DFT results

At the r2SCAN+rVV10 level, Bi1 Sb2 Y3 (space group Immm) shows a mean atoms-in-molecules (AIM) charge on Y of 1.73 e, a mean atoms-in-molecules (AIM) charge on Bi of -1.66 e and a mean atoms-in-molecules (AIM) charge on Sb of -1.76 e.
According to r2SCAN+U, CsMnNpCl6 (space group Imma) has a mean atoms-in-molecules (AIM) charge on Cs of 0.92 e, a mean atoms-in-molecules (AIM) charge on Mn of 1.47 e, a mean atoms-in-molecules (AIM) charge on Np of 2.13 e and a mean atoms-in-molecules (AIM) charge on Cl of -0.75 e.
At the DFT-r2SCAN level, Y5Sc4Pt4 (space group I4/m) shows a mean atoms-in-molecules (AIM) charge on Y of 1.41 e, a mean atoms-in-molecules (AIM) charge on Sc of 1.24 e and a mean atoms-in-molecules (AIM) charge on Pt of -2.97 e.
At the DFT-r2SCAN level, Nb1 Pd1 Rh2 (space group P4/mmm) shows a mean atoms-in-molecules (AIM) charge on Nb of 1.50 e, a mean atoms-in-molecules (AIM) charge on Rh of -0.51 e and a mean atoms-in-molecules (AIM) charge on Pd of -0.48 e.